CuMg<sub>2</sub>O<sub>2</sub>F in R-3m, no. 166 was studied in DD-r²SCANH with spin-orbit coupling, where its excess of the least direct gap over the band gap by DD-r2SCANH equals 1.36 eV.
Within DD-r²SCANH with spin-orbit coupling, CsNbF<sub>6</sub> in R-3, no. 148 is found to have an excess of the least direct gap over the band gap by DD-r2SCANH of 0.09 eV.